RhPtGe (F-43m), (110) surface, 4.1 Å film; HSE06; E_vac − EF 5.18 eV
Sc₂Pt₄AlSi (Amm2, No. 38), (010) slab, 3.5 Å film; HSE06 (remark: doubtful); E_vac − EF 3.48 eV
Ti₃V, (110)-oriented slab, about 11 Å thick, with Hf for the outermost Ti; PBEsol; E_vac − EF 3.21 eV
Ba₂N (R3̄m, No. 166), (112̄0) slab, 3.9 Å film; PBEsol; E_vac − EF 1.81 eV
AuAgCuIn (P3m1, No. 156), (112̄0) slab, 8.9 Å film; r2SCAN+SOC; E_vac − EF 4.36 eV
CoNi₂InSb (P6̄m2, No. 187), (112̄0) slab, 4.1 Å film; r2SCAN; E_vac − EF 4.42 eV
YTiGe (I4/mmm, No. 139), (100) slab, 8.0 Å film; r2SCAN+rVV10; E_vac − EF 3.59 eV
MgTiCuIn (P4mm, No. 99), (110) slab, 8.5 Å film; r2SCAN; E_vac − EF 4.10 eV
Hf₃TiIn (Cmcm, No. 63), (001) slab, 8.7 Å film; PBEsol; E_vac − EF 4.04 eV
γ′-TaCo₃, (311) slab, 6.5 Å film; optB88-vdW; E_vac − EF 4.32 eV
Ta₈Sn (I4/mmm, No. 139), (110) slab, 6.9 Å film; PBEsol; E_vac − EF 4.93 eV
BaAu₂InSn (P4/nmm, No. 129), (110) slab, 9.8 Å film; r2SCAN; E_vac − EF 3.70 eV
HfPd₂Cu (Pmmn, No. 59), (100) slab, 4.5 Å film; PBEsol; E_vac − EF 4.68 eV
SrCu₄Sn₂ (I4/mcm, No. 140), (101) slab, 14.0 Å film; SOGGA; E_vac − EF 3.79 eV
IrNi₃CuAl₅ (P4mm, No. 99), (110) slab, 8.2 Å film; r2SCAN+rVV10; E_vac − EF 4.92 eV
LiPdH (P4/mmm, No. 123), (110) slab, 21.4 Å film; PBEsol; E_vac − EF 3.51 eV
Y₃PBi₂ (P3̄m1, No. 164), (101̄0) slab, 14.6 Å film; r2SCAN; E_vac − EF 3.37 eV
ScAuAg, (100)-oriented slab, about 9 Å thick; r2SCAN; E_vac − EF 3.83 eV
CuIn3 (P21/m), (010) surface, 7.9 Å film; r2SCAN; E_vac − EF 3.93 eV
ScAgGa, (100)-oriented slab, about 9 Å thick ({11-20} on the underlying hexagonal axes), with Au for the outermost Ag; BEEF-vdW; E_vac − EF 4.57 eV
D024 ZrPt₃, (0001) slab, 16.2 Å film; PBEsol; E_vac − EF 5.07 eV
CoAuIn₃ (P3m1, No. 156), (112̄0) slab, 6.7 Å film; HISS; E_vac − EF 4.43 eV
SrPt₂GaGe (P4/nmm, No. 129), (100) slab, 6.5 Å film; r2SCAN+D3(BJ); E_vac − EF 3.65 eV
Rh₄Co₅ (I4/mmm, No. 139), (100) slab, 7.7 Å film; HSE06 (remark: doubtful); E_vac − EF 4.54 eV